Computed values

MACE-MPA-0 (machine-learned potential) predicts that a two-dimensional crystal of TaMo<sub>3</sub>Se<sub>8</sub> (space group Pm) (1 layer) (remark: doubtful: it includes the strain energy of another functional's geometry) has an enthalpy of formation of -0.7 eV per atom.
HSE06 predicts that CuAgAl2S3Te (space group P1) has an enthalpy of formation of -0.8 eV per atom.